{"compound": "tetragonal Al4 Ge2 Ni1 Y2", "space_group": "I4/mmm", "method": "MS-B86bl", "remark": "doubtful", "density of states N(E) averaged over approximately EF ± 0.2 eV [states/eV per atom]": 0.356}
{"compound": "rhombohedral Nb3 Os1 Zr1", "space_group": "R3m", "method": "revTPSS", "density of states N(E) averaged over approximately EF ± 0.2 eV [states/eV per atom]": 0.896}
{"compound": "HfPd2In", "space_group": "P4/mmm", "system": "-0.8% biaxial strain in the (001) plane", "method": "WC", "density of states N(E) averaged over approximately EF ± 0.2 eV [states/eV per atom]": 0.508, "average electron speed at the Fermi level [10⁵ m/s]": 4.238}
{"compound": "cubic Cd3 Pb1 Te4", "space_group": "Pm-3m", "method": "PBEsol", "density of states N(E) averaged over approximately EF ± 0.2 eV [states/eV per atom]": 0.276, "GH [GPa]": 23.82, "VRH Young's modulus [GPa]": 62.07, "elastic stiffness c11 [GPa]": 101.7, "elastic stiffness c12 [GPa]": 28.00, "elastic stiffness c44 [GPa]": 17.66}
{"compound": "CrB-type ScSi", "space_group": "Cmcm", "method": "HSE06", "density of states N(E) averaged over approximately EF ± 0.2 eV [states/eV per atom]": 0.381, "average electron speed at the Fermi level [10⁵ m/s]": 6.119}
{"compound": "tetragonal Fe4 Ru1 Ti5", "space_group": "P4/mmm", "system": "uniaxial [110] strain of +2.4%", "method": "BEEF-vdW", "density of states N(E) averaged over approximately EF ± 0.2 eV [states/eV per atom]": 0.344, "E(ε) − E(0) [meV per atom]": 5.121, "axial stress under uniaxial loading (tensile positive) [GPa]": 5.457}
{"compound": "SnSi4CGe4", "space_group": "I-4m2", "system": "+6.75% shear strain between [110] and [001]", "method": "TM", "density of states N(E) averaged over approximately EF ± 0.2 eV [states/eV per atom]": 0.180}
{"compound": "hexagonal Al1 Ni1 Pd1 Zr1", "space_group": "P-6m2", "method": "r2SCAN", "density of states N(E) averaged over approximately EF ± 0.2 eV [states/eV per atom]": 0.637}
{"compound": "monoclinic Ag1 Cu1 Fe2 Pt6", "space_group": "Cm", "method": "v2-sregTM", "density of states N(E) averaged over approximately EF ± 0.2 eV [states/eV per atom]": 0.622, "DOS spin polarization near EF [%]": -34.36, "maximum spin magnetic moment on a single atom [μB]": 3.170}
{"compound": "cubic Mn1 Pd4 Sc1", "space_group": "F-43m", "method": "PBEsol", "density of states N(E) averaged over approximately EF ± 0.2 eV [states/eV per atom]": 0.596, "DOS spin polarization near EF [%]": -28.17, "maximum spin magnetic moment on a single atom [μB]": 4.118}
{"compound": "hexagonal C2 Cd1 Si1 Ti4", "space_group": "P-6m2", "method": "LDA", "density of states N(E) averaged over approximately EF ± 0.2 eV [states/eV per atom]": 0.472}
{"compound": "cubic Nb1 Ti1 Zn4", "space_group": "F-43m", "method": "WC", "density of states N(E) averaged over approximately EF ± 0.2 eV [states/eV per atom]": 1.123}
{"compound": "monoclinic Ge3 Nb2 Zr2", "space_group": "C2/m", "system": "under biaxial strain of +2.25% in the (001) plane, other dimensions fixed", "method": "BEEF-vdW", "density of states N(E) averaged over approximately EF ± 0.2 eV [states/eV per atom]": 0.463}
{"compound": "Ru5Ge", "space_group": "Cmmm", "system": "+4.5% shear strain between [001] and [100]", "method": "PBEsol", "density of states N(E) averaged over approximately EF ± 0.2 eV [states/eV per atom]": 1.084, "E(ε) − E(0) [meV per atom]": 17.42, "shear stress τ [GPa]": 9.026}
{"compound": "cubic Cu3 Mo1", "space_group": "Fm-3m", "system": "in the TiCu3 lattice", "method": "LDA", "density of states N(E) averaged over approximately EF ± 0.2 eV [states/eV per atom]": 0.779, "average electron speed at the Fermi level [10⁵ m/s]": 2.548}
{"compound": "tetragonal Nb1 Sb1 Ti1", "space_group": "P4/nmm", "method": "vdW-DF3-opt1", "density of states N(E) averaged over approximately EF ± 0.2 eV [states/eV per atom]": 0.610}